Computed values

GGA-PBEsol gives the band of the umbrella of CH3 bonded to N (mixed with the antisymmetric deformation of CH3 bonded to N; 2 modes per cell) at the reacting site after the step SiMe3(NMe2) → SiMe3* + NMe2* on clean low-quartz SiO2(0001) terminated by siloxane bridges (slab model with a cell area of 1.4 nm²) (remark: not checked against measurements; the product may have lower forms; rough, from few k-points) an in-plane IR intensity per cell (x + y) of 3.1 km/mol.
r²SCAN+rVV10 predicts that the band of the rock of CH3 bonded to Si (the highest in wavenumber of 3 such; one mode per cell) at the reacting site after the step SiMe3(NMe2) → SiMe3* + NMe2* on bare β-Si3N4(0001) (1.5 nm² cell) (remark: not checked against measurements; the product may have lower forms) has an infrared band strength per cell for out-of-plane polarisation of 30 km/mol.
rev-vdW-DF2 predicts that the band of the Hf-N stretch of NH2 bonded to Hf (mixed with the antisymmetric Al-N stretch of NH bonded to three Al; one mode per cell) at the reacting site before the step N-H* + N-Hf(NH2)3* → (N)2Hf(NH2)2* + NH3 (earlier: HfCl4 binds at N-H and loses Cl as HCl, then NH3 replaces the grafted group's Cl with NH2, releasing HCl (three times)) on (10-10) face of AlN whose topmost Al atoms each carry one NH2 and whose topmost N atoms each carry one H (slab model with a cell area of 0.9 nm²) (remark: not checked against measurements; less sure, as it couples to atoms that were held) has an infrared band strength per cell for out-of-plane polarisation of 4.3 km/mol.
rev-vdW-DF2 predicts that the band of the symmetric Mo-F stretch of F bonded to three Mo (one mode per cell) at the reacting site before the step F* + BF2* → BF3 (earlier: BF3 dissociates at its bond to F) on Mo(110) (clean) (slab model with a cell area of 1.1 nm²) (remark: not checked against measurements) has an infrared band strength per cell for out-of-plane polarisation of 2.1 km/mol.
rev-vdW-DF2 gives the band of the antisymmetric N-C stretch of CH3 bonded to N (mixed with the rock of CH3 bonded to N; the higher in wavenumber of 2 such; one mode per cell) at the reacting site before the step SiMe3* → SiMe2* + Me* (earlier: SiMe3(NMe2) dissociates at its bond to NMe2) on Ir(111) (clean) (slab model with a cell area of 1.0 nm²) (remark: not checked against measurements) an infrared band strength per cell for out-of-plane polarisation of 0.0 km/mol.
r²SCAN+rVV10 gives the band of the skeletal bend at CH bonded to two C, Pt and Ru (mixed with the bend of CH bonded to two C, Pt and Ru; the higher in wavenumber of 2 such; one mode per cell) at the reacting site after the step Pt(MeCp)Me3 → C9H15Pt* + H* (Pt(MeCp)Me3 dissociates at a C-H bond of the ring's methyl) on bare Ru(0001) (1.0 nm² cell) (remark: not checked against measurements; the product may have lower forms) an infrared band strength per cell for out-of-plane polarisation of 0.3 km/mol.
r²SCAN+rVV10 predicts that the band of the bend of OH bonded to two Al (the highest in wavenumber of 3 such; 6 modes per cell) at the reacting site before the step O-H* + HfBr4 → O-HfBr3* + HBr on hydroxylated α-Al2O3(0001) with a bridging OH density of 15.3 nm⁻² (slab model with a cell area of 1.4 nm²) (remark: not checked against measurements) has an infrared band strength per cell for out-of-plane polarisation of 59 km/mol.
r²SCAN+rVV10 gives the band of the rock of CH3 bonded to C (mixed with the rock of CH3 bonded to N; rock of CH2 bonded to C and N; the higher in wavenumber of 2 such; one mode per cell) at the reacting site after the step Hf(NEtMe)4 → Hf(NEtMe)3* + NEtMe* on clean silicon (100) surface with p(2×2) dimer buckling (slab model with a cell area of 1.2 nm²) (remark: not checked against measurements; the product may have lower forms) an infrared band strength per cell for out-of-plane polarisation of 1.8 km/mol.